Pca2₁ HfO₂ with La on 9.38% and V on 9.38% of the cation sites (zero external stress, random alloy modelled by one Hf₂₆La₃V₃O₆₄ SQS) was studied in r2SCAN+rVV10 (remark: the polar phase is strongly distorted), where its mean strain-clamped static permittivity, electronic plus ionic equals 29.2, its long-axis (a) static dielectric constant, strain-clamped equals 22.4, its low-frequency dielectric constant along [010], clamped cell equals 29.6 and its static relative permittivity εr along the polar c-axis at constant strain equals 35.6.
V_Ga near the Al₂SiO₅/(0001)-oriented GaN interface (6.1 Å deep in GaN from interface 1, the Ga-polar (0001) face of GaN in contact with Al₂SiO₅, 4-fold N coordinated) was studied in TASK (remark: one site in one model; one charge is only metastable; the defect moves or rebonds away from this site; not converged with the cell's size; an unsure charge correction; the same calculation in HSE06 missed its lab check), where its ε(+4/+3) − E_VBM, GaN equals -0.49 eV.
Within DLPNO-CCSD(T)/CBS//B3LYP-D4 plus ωB97M-V/SMD solvation, the aqueous-phase reaction of HF₂⁻ with SiH₂(SiH₃)-SiH₃ (Si cluster model) that breaks the Si-Si bond (extra explicit waters: 4, etchant: 1 M, mechanism: direct (no adduct), path: alternative to the lowest found) (remark: this method missed its lab check) is found to have an activation free energy at 25 °C (largest rise from the reactants or any earlier minimum) of 122.3 kJ/mol.
An O atom (bonded to 2 In and 1 Ga; 2.97 Å from the defect) at interstitial H (charge -1; as H on metal; nearest metals In at 1.7 Å, In at 2.1 Å, In at 2.9 Å, Ga at 3.0 Å and In at 3.6 Å) in amorphous In-Ga oxide (In:Ga = 3:1) was studied in HSE06 on r2SCAN geometries (remark: such values missed their lab check; a learned potential made the glass; usually not the lowest form at this charge; includes a lasting rearrangement of the glass), where its ¹⁷O quadrupolar coupling constant C_Q equals 5.43 MHz.
Within DD-PBE0 on HSE06 geometries, a defect pair of gallium on the silicon site and oxygen on the carbon site in 4H-CSi (4H polytype, charge 0, spin 1/2, on the hexagonal site of Si and the quasi-cubic site of C, about C1 symmetry, nucleus: Ga with 3 C at 1.96 Å and 1 O at 2.15 Å, part of the defect, 3.37 Å from the atom with the most spin) (remark: the isotropic part lacks core polarization) is found to have a ⁶⁹Ga isotropic hyperfine coupling of 28.8 MHz and a ⁶⁹Ga anisotropic hyperfine parameter b (A∥ = a + 2b) of 10.1 MHz.
Within RPBE on r2SCAN geometries, titanium diffusion by exchange with a vacancy in CMo (space group P-6m2) (substitutional on the Mo site, paired with V_Mo) (remark: not checked against measurements) is found to have an Eb(solute–vacancy), with Eb > 0 for attraction of 0.29 eV.
Within RPBE on r2SCAN geometries, calcium on the tantalum site in N₅Ta₄ (space group I4/m) (remark: not checked against measurements) is found to have a dissolution energy of Ca with elemental bulk Ca and Ta as reference states of 0.71 eV.
Ga_Si near the Si₃N₄/Al₀.₂₅Ga₀.₇₅N heterointerface on the polar faces (1.9 Å into amorphous Si₃N₄ from interface 1 (metal-polar Al₀.₂₅Ga₀.₇₅N(0001)/Si₃N₄), site bonded to 4 N) was studied in HISS (remark: one site in one model; a metastable level in HSE06; includes a wider rearrangement of the stack; involves a charge at which the stack's own anions bond to each other; the defect moves or rebonds away from this site; the same calculation in HSE06 missed its lab check), where its ε(+1/0) − E_VBM, Al₀.₂₅Ga₀.₇₅N equals 2.55 eV.
Within HSE06-D3(BJ)//r2SCAN+rVV10, the reaction O-GaEt2* + NH2 → O-GaEt(CH2CH2)* + NH3 (hydrogen abstraction by a radical; following O-H* + GaEt3 → O-GaEt2* + C2H6; the grafted Ga is bonded to one O and one OH of the surface) on α-cristobalite SiO₂(101) at a hydroxyl coverage of 4.9 nm⁻² (one OH per silanol Si) (slab area 1.63 nm² per cell) is found to have an E_LUMO − E_vac of the slab after reaction, with any gaseous byproduct removed of -1.62 eV.
Mg on Hf's site next to N on O's site in HfO2 (space group Pca21) (charge +2, spin 1/2, on the O site with 3 Hf at a mean 2.10 Å, about C1 symmetry, nucleus: Hf with 7 O at 2.08 to 2.28 Å, 3.02 Å from the atom with the most spin) was studied in HSE (remark: the electron may be partly the host's own; the isotropic part lacks core polarization), where its principal component of A(¹⁷⁷Hf) with the smallest absolute value equals 28.8 MHz, its ¹⁷⁷Hf HFC principal value Aii (second largest in magnitude) equals 28.9 MHz and its largest-magnitude principal value of the ¹⁷⁷Hf hyperfine tensor equals 38.2 MHz.
Within DD-r2SCAN, germanium on the zinc site in zincblende SZn (total magnetic moment 1 μB for q = +1 and 0 μB for q = 0) (remark: such values missed their lab check) is found to have a vertical PL energy, conduction band electron captured by the defect at q = +1 of 1.30 eV, a vertical absorption energy for exciting an electron from the defect at charge 0 to the conduction band of 2.61 eV, a classical (Franck-Condon) emission energy for radiative hole capture at charge 0 of 1.33 eV and a Franck-Condon photoionization energy for hole release from charge +1 of 2.64 eV.
The reaction Si-H + H2S → Si-SH + H2 of one molecule with one Si-H bond in amorphous hydrogenated silicon carbide (a-SiC:H) containing 42 at.% hydrogen (Si₄₀C₄₄H₆₀ model) (at one 1.48 Å bond picked as typical, with the attacked Si bonded to 1 H, 1 C and 2 Si, and the leaving H to 1 Si, at the transition state) was studied in r2SCAN+rVV10 (remark: the glass is a bond-switching model), where its net Bader charge of the silicon atom under attack equals 0.55 e, its AIM charge on the departing hydrogen atom equals -0.05 e, its Bader charge of the sulfur from the molecule equals -0.41 e and its QTAIM charge of the transferred H atom equals 0.02 e.
Within r2SCAN+rVV10, a single Fe adatom on W(100) (remark: the slab's magnetism may be an artefact) is found to have a d(ad–W), shortest, most stable site of 2.53 Å, a had at the global-minimum site (zero at the clean surface's outermost atom) of 1.35 Å, a Bader charge in the most favourable adsorption site of -0.19 e and an adatom local spin magnetic moment, magnitude, by Hirshfeld analysis at the energetically most favourable site of 3.13 Bohr magnetons.
the gas-phase protonolysis TS for BBr₂NH₂ + NH₃ → BBr(NH₂)₂ + HBr (along the singlet reaction coordinate) was studied in ωB97X-D3(BJ), where its H···Br separation in the nascent bond equals 2.01 Å and its Mayer bond order (MBO) of the H–Br bond being formed equals 0.31.
The etch step (*O)SiF3 + H2O(g) → *OH + SiF3(OH)(g) (H2O breaking the last Si-O back bond; once the site has reacted with 2 HF; the site also has a dative bond to *NH2) on amorphous Si2N2O with 1.7 NH2, 3.4 OH and 3.4 NH per nm² (at the Si that starts bonded to F at 1.64, F at 1.64, F at 1.67, N at 1.74 and O at 1.77 Å, whose 1.77 Å bond breaks, 1.18 nm² cell) was studied in transition-state theory on r2SCAN+rVV10 (remark: this method missed its lab check on barriers; a higher saddle may lie on the way; its edge-sharing tetrahedra may be unusually reactive; one patch of a glass that a learned potential made; one site of one small amorphous model; other bonds change too; the reference surface relaxed to a lower form; the surface is metastable, as it has a lower form), where its base-10 logarithm of the reaction rate in s⁻¹ per unoccupied site, starting from the gaseous reactant at 1 Torr and 25 °C equals -16.2, its base-10 logarithm of the reaction rate in s⁻¹ per unoccupied site, starting from the gaseous reactant at 1 Torr and 250 °C equals -8.6, its base-10 logarithm of the reaction rate in s⁻¹ per unoccupied site, starting from the gaseous reactant at 1 Torr and 600 °C equals -4.4, its decadic logarithm of the barrier-crossing rate constant in s⁻¹ from the adsorbed state at 25 °C equals -14.9, its decadic logarithm of the barrier-crossing rate constant in s⁻¹ from the adsorbed state at 250 °C equals -3.6 and its decadic logarithm of the barrier-crossing rate constant in s⁻¹ from the adsorbed state at 600 °C equals 2.4.
the wet-etch step in which aqueous HF₂⁻ breaks the Si-H bond in silicon native oxide (modeled as the cluster Si(OSiH₃)₂(SiH₃)-H) (1 M etchant, 3 more waters treated explicitly, associative channel) was studied in r2SCAN-D4/SMD//B3LYP-D4 (remark: this method missed its lab check; the change with temperature is unreliable), where its log10 of the Eyring rate constant per bond (s⁻¹) at 80 °C and 1 M etchant equals 4.1.
Within HSE06 on r2SCAN+rVV10 geometries, Hf₀.₅Zr₀.₅O₂ in the antipolar Pbca structure, dual-substituted on the cation sublattice with 6.25% Al and 6.25% Ta (+2% biaxial strain relative to the polar phase's (001) plane, lowest-energy orientation for this phase, one Hf₁₄Zr₁₄Al₂Ta₂O₆₄ SQS cell) (remark: not checked against measurements) is found to have a ΔE relative to the m-phase film of 114.9 meV per formula unit.
Cobalt on the zinc site in GaInO₄Zn (space group R3m) (BTE-RTA, 300 K, ordered host, q = 0, spin moment 3 μB per defect, n_def = 1 × 10²⁰ cm⁻³) was studied in PBEsol (partly with r2SCAN force constants) + T-matrix and Boltzmann transport (remark: the same calculation in r2SCAN missed its lab check; leaves out scattering by the defect's spin or reorientation; the real, disordered material conducts heat much less well; sensitive to a small gap between the defect's levels), where its phonon frequency at 50% thermal conductivity accumulation equals 1.7 THz and its mean free path below which phonons carry 50% of the heat equals 160 nm.
the gas-phase protolysis MoOCl3 + (CH3)2NNH2 → MoO(CH3N(CH3)NH)Cl2 + HCl was studied in r2SCAN-D4//ωB97X-D3(BJ) (remark: the same calculation in ωB97M-V missed its lab check on transition metals' reaction enthalpies), where its ΔrH(298 K) equals -43.9 kJ/mol.
Within PBE0-D3(BJ)/SMD//B3LYP-D4, Si(GeH₃)₂(OH)-GeH₃ + NH₄⁺/F⁻ (aqueous Si–Ge cleavage, SiGe cluster model) (1 M pre-complexed etchant, +3 explicit H2O, associative route) (remark: this method missed its lab check; the change with temperature is unreliable; ωB97M-V's barriers for Ge and SiGe are far above those from measured etch rates) is found to have a log₁₀(k_TST/s⁻¹) per bond (80 °C, [preassociated etchant] = 1 M) of 3.7.
Within harmonic transition-state theory on rev-vdW-DF2, the reaction CH3CH2OH* → CH3CH2O* + H* on Ru(0001) precovered with 1.3 dmpd per nm² (1.59 nm² cell, dmpd: 2,4-dimethylpentadienyl) (remark: this method missed its lab check on clean surfaces' barriers; any barrier to entering the layer is left out) is found to have a log10 γ (reaction probability per gas-phase collision with the surface, no blocking by the layer, 300 °C) of -1.3.
C on O's site next to Mg on Ga's site in β-Ga2O3 (space group C2/m) (charge +2, spin 1/2, on the O site with 3 Ga at a mean 1.91 Å and the Ga site with 6 O at a mean 2.00 Å, about C1 symmetry, nucleus: O with 1 C at 1.40 Å and 2 Ga at 1.95 to 2.05 Å, 1.4 Å from the atom with the most spin) was studied in HSE, where its ¹⁷O isotropic hyperfine coupling constant equals -24.5 MHz, its axial component of the ¹⁷O hyperfine tensor, (A∥ − A_iso)/2 equals -17.0 MHz, its nuclear quadrupole coupling constant of ¹⁷O equals 8.34 MHz, its quadrupolar asymmetry parameter ηQ equals 0.74, its N↑ − N↓ in the atom's Voronoi cell equals 0.094 electrons and its s-orbital spin population in the atom's PAW sphere equals 0.003 electrons.
Cr on Al's site in wurtzite AlN (space group P63mc) (charge -2, spin 5/2, about C3v symmetry, nucleus: Al with 4 N at 1.82 to 1.91 Å, 3.16 Å from the atom with the most spin, mean of 3 alike) was studied in HSE (remark: the isotropic part lacks core polarization), where its aluminum-27 A-tensor principal value closest to zero equals 2.36 MHz, its intermediate-magnitude principal component of A(²⁷Al) equals 2.75 MHz and its principal ²⁷Al hyperfine coupling of largest magnitude equals 4.10 MHz.
gaseous LaCl2(NHtBu) (name: (tert-butylamido)dichlorolanthanum) was studied in ωB97M-V without VV10//ωB97X-D3(BJ), where its magnitude of the dipole moment equals 4.44 D.